{"formula": "Ca4Pd2Au", "sg": "R-3m", "xc": "PET-MAD-S 1.6 (machine-learned potential)", "atomic volume [Å³ per atom]": 25.4}
{"formula": "ZnAl2SnN4", "sg": "Pm", "case": "Bi dopant on a Sn site (Bi_Sn), 1-in-4 replacement", "xc": "r²SCAN", "substitution energy E_sub [eV]": 2.92}
{"formula": "silver(I) sulfite (Ag2SO3)", "sg": "P2_1/c", "case": "(001) face, d_slab = 4.7 Å", "xc": "r²SCAN", "electron affinity χ [eV]": 3.34}
{"formula": "germanium disulphide (GeS2)", "sg": "P4_2/nmc", "case": "Cr dopant on a Ge site (Cr_Ge), 1-in-8 replacement", "xc": "mTASK", "calculated gap between the highest occupied and lowest unoccupied levels [eV]": 0.107}
{"formula": "ZrSnTeS3", "case": "Bi substituting for S (site 1 of 3) in a sheet, 1 in 18", "xc": "r²SCAN", "remark": "doubtful", "substitution energy E_sub [eV]": 2.41}
{"formula": "Mn2PtAg", "sg": "F222", "xc": "optB86b-vdW", "density of electronic states g(E) within roughly 0.4 eV on either side of the Fermi level [states/eV per atom]": 0.680, "spin polarization around the Fermi energy [%]": -42.80, "highest spin moment of any atom [μ_B]": 3.765}
{"formula": "La4RhIn", "sg": "C2/c", "xc": "GGA-PBEsol", "remark": "without LO-TO splitting", "highest Γ-point phonon frequency [1/cm]": 132}
{"formula": "Ca2NbN3(001)", "sg": "C2/c", "case": "d_slab = 5.3 Å", "xc": "r²SCAN", "calculated band gap E_g [eV]": 2.14}
{"formula": "BaCaCdAs2", "sg": "Cmc21", "case": "La substituting for Ba, 1 in 6", "xc": "PET-OMAD-S (machine-learned potential)", "substitution energy E_sub [eV]": 0.05}
{"formula": "Ta2VO6", "sg": "P4_2/mnm", "xc": "HSE", "remark": "not the ground state", "calculated maximum bandgap in the neighbourhood of the Fermi energy [eV]": 2.296, "calculated gap between the highest occupied and lowest unoccupied levels [eV]": 1.484, "highest spin moment of any atom [μ_B]": 2.342}
{"formula": "La2Ru2Ga2C", "case": "(100)-oriented slab, roughly 13 angstroms thick, using the ordered phase's crystallographic axes", "xc": "r²SCAN", "work function φ [eV]": 3.64}
{"formula": "Cs2NaWF6", "sg": "Fm-3m", "case": "neutral Cs vacancy, 30-atom cell", "xc": "r²SCAN+D3(BJ)", "remark": "doubtful: the average over energy may be far from the value at the Fermi level itself, and can even change the other way", "density of electronic states g(E) within roughly 0.4 eV on either side of the Fermi level [states/eV per atom]": 0.865}
{"formula": "NiAlS2(110)", "sg": "I-42d", "case": "d_slab = 3.7 Å", "xc": "mBEEF", "magnetization M [μ_B/atom]": 0.25}
{"formula": "CsScCdCl6", "sg": "P312", "xc": "GGA-PBEsol", "atomic volume [Å³ per atom]": 32.6}
{"formula": "La3Se2S", "sg": "P-3m1", "xc": "OFR2", "density of electronic states g(E) within roughly 0.4 eV on either side of the Fermi level [states/eV per atom]": 0.620}
{"formula": "CaNi2Cu4(101)", "sg": "I4/mmm", "case": "d_slab = 7.6 Å", "xc": "HISS", "remark": "doubtful: it includes the strain energy of another functional's geometry", "E_surf [J/m^2]": 1.47}